r2SCAN+rVV10 run on zinc-blende ZnS(110), with one H2S for each top Zn, a third of them split into SH and H, band of the S-H stretch of weakly hydrogen-bonded SH bonded to three Zn (one mode per cell) at the reacting site after the step S-H* + HfCl4 → S-HfCl3* + HCl, 1.2 nm² cell (remark: the product may have lower forms) finished: average length of the stretching bonds = 1.365 angstrom, bond-projected interatomic force constant in Cartesian coordinates = 20.2 eV/Å², H···S hydrogen bond distance = 2.31 angstrom
rev-vdW-DF2 run on SiO2(101) (α-cristobalite, 4.9 single silanols/nm²), band of the Si-O stretch of OH bonded to Si (2 modes per cell) at the reacting site before the step Hf-O-H* + SiH(NMe2)3 → Hf-O-SiH(NMe2)2* + HNMe2 (earlier: HfCl4 binds at O-H and loses Cl as HCl, then H2O replaces the grafted group's Cl with OH, releasing HCl (three times)), cell area 1.6 nm² finished: average length of the stretching bonds = 1.629 angstrom
rev-vdW-DF2 run on α-Al2O3(0001) surface without adsorbates, band of the Al-O stretch of O bonded to two Al and Hf (mixed with the Al-O stretch of O bonded to three Al and Hf; one mode per cell) at the reacting site before the step HfCl3* → HfCl2* + Cl* (earlier: HfCl4 dissociates at its bond to Cl), cell area 1.4 nm² (remark: other bonds also changed, which the equation doesn't show) finished: average length of the stretching bonds = 1.792 angstrom
r2SCAN+rVV10 run on (10-10) face of AlN whose topmost Al atoms each carry one OH and whose topmost N atoms each carry one H, band of the antisymmetric Al-N stretch of NH bonded to three Al (one mode per cell) at the reacting site before the step O-H* + HfCl4 → O-HfCl3* + HCl, cell area 0.9 nm² finished: average length of the stretching bonds = 1.894 angstrom, bond-projected interatomic force constant in Cartesian coordinates = 9.1 eV/Å²
rev-vdW-DF2 run on hydroxylated monoclinic HfO2(-111) with terminal and bridging OH densities of 2.3 and 2.3 nm⁻² respectively, band of the antisymmetric C-H stretch of CH3 bonded to Al and Hf (one mode per cell) at the reacting site after the step O-H* + AlMe3 → O-AlMe2* + CH4, cell area 1.3 nm² (remark: the product may have lower forms) finished: average length of the stretching bonds = 1.102 angstrom
rev-vdW-DF2 run on clean W(110), band of the antisymmetric Mo-F stretch of F bonded to Mo and W (mixed with the W-F stretch of F bonded to Mo and W; 2 modes per cell) at the reacting site after the step MoF6 → MoF5* + F*, cell area 1.1 nm² (remark: the product may have lower forms) finished: average length of the stretching bonds = 2.043 angstrom
GGA-PBEsol run on bare β-Si3N4(0001), band of the N-C stretch of CH2 bonded to C and N (the 4th highest in wavenumber of 4 such; one mode per cell) at the reacting site after the step Hf(NEtMe)4 → Hf(NEtMe)3* + NEtMe*, 1.5 nm² cell (remark: the product may have lower forms) finished: average length of the stretching bonds = 1.499 angstrom
GGA-PBEsol run on InGaZnO4 (amorphous, surface OH: 6.9 nm⁻²), band of the Ga-O stretch of OH bonded to Ga (2 modes per cell) at the reacting site after the step O-HfCl3* + H2O → O-HfCl2(OH)* + HCl (earlier: HfCl4 binds at O-H and loses Cl as HCl), cell area 1.2 nm² (remark: one small patch, and a learned potential made the glass; other bonds also changed, which the equation doesn't show; the product may have lower forms) finished: average length of the stretching bonds = 1.814 angstrom
GGA-PBEsol run on otherwise H-covered Ge(110), band of the antisymmetric Ge-B stretch of BH2 bonded to two Ge (mixed with the motion of the slab's own bonds; one mode per cell) at the reacting site after the step B2H6(g) → BH3* + BH3(g) (at two bonded surface atoms (bare Ge and bare Ge)), 1.4 nm² cell (remark: the product may have lower forms) finished: average length of the stretching bonds = 2.234 angstrom
r2SCAN+rVV10 run on Si(001)(2×1)-H, band of the Si-B stretch of BH2 bonded to two Si (the lower in wavenumber of 2 such; one mode per cell) at the reacting site after the step BH3(g) + H* → BH2* + H2(g) (at a surface Si atom), cell area 2.4 nm² (remark: other bonds also changed, which the equation doesn't show; the product may have lower forms) finished: average length of the stretching bonds = 2.088 angstrom, bond-projected interatomic force constant in Cartesian coordinates = 5.1 eV/Å²
GGA-PBEsol run on bare Mo(110), band of the symmetric C-H stretch of CH3 bonded to Si (one mode per cell) at the reacting site after the step SiMe3(NMe2) → SiMe3* + NMe2*, 1.1 nm² cell (remark: the product may have lower forms) finished: average length of the stretching bonds = 1.105 angstrom
r2SCAN+rVV10 run on TiN(111), with a full layer of O in the places of the next N, and H on one O in three, band of the O-H stretch of hydrogen-bonded OH bonded to three Ti (the lower in wavenumber of 2 such; one mode per cell) at the reacting site after the step O-H* + MoO2Cl2 → O-MoO2Cl* + HCl, 0.9 nm² cell (remark: an idealized termination; the product may have lower forms) finished: average length of the stretching bonds = 0.980 angstrom, bond-projected interatomic force constant in Cartesian coordinates = 40.3 eV/Å², H···O hydrogen bond distance = 1.84 angstrom
GGA-PBEsol run on uncovered GaN(10-10), band of the antisymmetric Ga-N stretch of N bonded to three Ga and Si (the higher in wavenumber of 2 such; one mode per cell) at the reacting site after the step SiMe3(NMe2) → SiMe3* + NMe2*, cell area 1.0 nm² (remark: the product may have lower forms) finished: average length of the stretching bonds = 1.978 angstrom
r2SCAN+rVV10 run on clean Rh(111), band of the C-H stretch of CH3 bonded to N (the higher in wavenumber of 2 such; 2 modes per cell) at the reacting site before the step NMe2* + H* → HNMe2 (earlier: HNMe2 dissociates at a bond to H), cell area 1.0 nm² finished: average length of the stretching bonds = 1.098 angstrom, bond-projected interatomic force constant in Cartesian coordinates = 28.6 eV/Å²
rev-vdW-DF2 run on uncovered Cu2O(111), band of the antisymmetric Cu-O stretch of O bonded to three Cu and Hf (one mode per cell) at the reacting site after the step HfCl4 → HfCl3* + Cl*, cell area 1.2 nm² (remark: another termination may be more stable; the product may have lower forms) finished: average length of the stretching bonds = 1.862 angstrom
rev-vdW-DF2 run on clean Ir(111), band of the Zn-C stretch of CH2 bonded to C and Zn (one mode per cell) at the reacting site before the step ZnEt* → Zn* + Et* (earlier: ZnEt2 dissociates at its bond to Et), cell area 1.0 nm² finished: average length of the stretching bonds = 1.969 angstrom
r2SCAN+rVV10 run on hydroxylated hexagonal La2O3(0001), with 10.0 OH per nm², band of the O-H stretch of OH bonded to three La (one mode per cell) at the reacting site after the step O-H* + O-HfCl3* → (O)2HfCl2* + HCl (earlier: HfCl4 binds at O-H and loses Cl as HCl), 1.2 nm² cell (remark: one of several forms of this termination; the product may have lower forms) finished: average length of the stretching bonds = 0.962 angstrom, bond-projected interatomic force constant in Cartesian coordinates = 50.1 eV/Å²
GGA-PBEsol run on clean Ru(0001), band of the symmetric Mo-Cl stretch of Cl bonded to Mo and Ru (one mode per cell) at the reacting site after the step MoCl3* → MoCl2* + Cl* (earlier: MoCl5 dissociates at its bond to Cl, then the fragment gives Cl to the face), cell area 1.0 nm² (remark: other bonds also changed, which the equation doesn't show; the product may have lower forms) finished: average length of the stretching bonds = 2.337 angstrom